First-principles data

We ran r2SCAN shifted to the HSE06 gap on trigonal Ra3Sc2UO9 in P-3m1, No. 164 and found that its static refractive index n(0) is 2.04, its electronic dielectric constant is 4.16, its RI at 589 nm is 2.08, its long-wavelength birefringence is 0.003, its Δn at 589 nm is 0.003 and its Abbe number is 32.
We ran r2SCAN on tetragonal SrAgAu2Zn in I-4m2, No. 119 and found that its energy width ΔE of the hyperbolic window is 0.00 eV and its average interband contribution to Im(ε) in the 800–2500 nm range is 34.
We ran r2SCAN+rVV10 on orthorhombic C4H4N6S4Zn in P2_12_12_1, No. 19 and found that its ⟨V_Bader⟩(Zn) is 12.4 Å3, its ⟨V_Bader⟩(C) is 7.5 Å3, its ⟨V_Bader⟩(N) is 14.4 Å3, its ⟨V_Bader⟩(H) is 3.0 Å3 and its ⟨V_Bader⟩(S) is 26.3 Å3.
We ran r2SCAN+U shifted to the HSE06 gap on orthorhombic Fe3(BO3)2 in Pnnm, No. 58 and found that its direct absorption onset at α = 1 μm⁻¹ is 3.94 eV, its calculated absorption onset energy minus bandgap is 0.78 eV, its direct absorption onset at α = 10 μm⁻¹ is 5.23 eV, its direct-transition absorption coefficient α(589 nm) is 0.00 per μm and its ideal solar cell efficiency for a 0.5 μm thick absorber with direct absorption only is 0.3 %.
We ran r2SCAN on monoclinic Sc3MgN in Cm, No. 8 and found that its number of 3d electrons per scandium atom in filled states is 1.8, its occupied Sc 3d band center relative to the Fermi level is -1.60 eV, its number of 2p electrons per nitrogen atom in filled states is 4.2 and its occupied N 2p band center relative to the Fermi level is -4.31 eV.
When tetragonal Ca2Pd4GaSi3 in P-4m2, No. 115 is calculated with r2SCAN, the Re εr at 633 nm wavelength is -11 and the imaginary part of the dielectric constant at a wavelength of 633 nm is 14.
When monoclinic Hf2CoP in P2_1/m, No. 11 is calculated with r2SCAN, the plasma frequency is 3.50 eV, the root mean square (RMS) electron velocity on the Fermi surface is 3.59 ×10⁵ m/s, the ρ·λ is 15.3 ×10⁻¹⁶ Ω m², the ωp,min is 2.66 eV, the maximum plasma frequency is 3.90 eV and the resistivity–mean free path product along the best axis is 12.4 ×10⁻¹⁶ Ω m².
When rhombohedral CsK2UF6 in R3, No. 146 is calculated with r2SCAN+U shifted to the HSE06 gap, the RI at 589 nm (polarization ⊥ c) is 1.52 and the refractive index at 589 nm for light polarized along c is 1.50.
When monoclinic BaLaCoO4 in Cm, No. 8 is calculated with r2SCAN+U, the R at λ = 450 nm is 12 %, the R at λ = 550 nm is 13 %, the R at λ = 633 nm is 12 % and the R at λ = 650 nm is 11 %.
We ran r2SCAN+rVV10 on pyrargyrite silver orthothioantimonite and found that its ⟨V_Bader⟩(Ag) is 20.3 Å3, its ⟨V_Bader⟩(Sb) is 23.5 Å3 and its ⟨V_Bader⟩(S) is 23.0 Å3.
When cubic La3Ni3Sb4 in I-43d, No. 220 is calculated with r2SCAN, the E_f is -0.9 eV atom⁻¹.
When tetragonal Cs2TiI5Br in I4mm, No. 107 is calculated with r2SCAN+rVV10, the electric field gradient (EFG) Vzz at cesium nuclei is 1.20 ×10²¹ V/m², the Cs-site field-gradient asymmetry parameter is 0.13, the magnitude of CQ(Cs) is 0.100 MHz, the position of the highest-frequency peak in the cesium NQR spectrum is 0.021 MHz, the electric field gradient (EFG) Vzz at titanium nuclei is -1.16 ×10²¹ V/m² and the Ti-site field-gradient asymmetry parameter is 0.00.